Simulation summary

| Formula | Space group | Case | Theory | Remark | Conduction-band effective mass [mₑ] | measured |
|---|---|---|---|---|---|---|
| monoclinic TiSi2O6 | C2, #5 | - | WC | doubtful | 5.12 | - |
| monoclinic ordered Ge1.5Si1.5N4 | C2, #5 | - | DFT (PBEsol) | - | 0.37 | - |
| trigonal CdS | P3m1, #156 | - | DFT (LDA) | - | 0.09 | CdS (wurtzite, zincblende): electron mass 0.21 m_e (300 K) |
| rhombohedral Zr3Ge3N8 | R3, #146 | +1% (0001) biaxial strain | DFT (r2SCAN) | - | 2.13 | - |